Simulation summary

| Crystal | System | Functional | Remark | Quadrupole coupling C_Q of ⁷¹Ga [MHz] | Field-gradient asymmetry η |
|---|---|---|---|---|---|
| amorphous InGaZnO₄ cooled from the melt at 270 K/ps | Ga atom (neighbours O at 1.81, 1.89, 2.01 and 2.15 Å; H at 1.67 Å; nearest metal Zn at 3.11 Å; 1.67 Å from the defect) at an O vacancy holding one H (charge -1; as H on metal; the missing O was bonded to 1 In and 2 Ga; nearest metals Ga at 1.7 Å, Ga at 1.8 Å, In at 2.5 Å, Ga at 3.4 Å and Zn at 3.4 Å) | HSE06 on r2SCAN geometries | such values missed their lab check; a learned potential made the glass; metals trap two of the electrons, and in HSE06 such forms are almost never as stable as charge +1; includes a lasting rearrangement of the glass | -23.2 | 0.17 |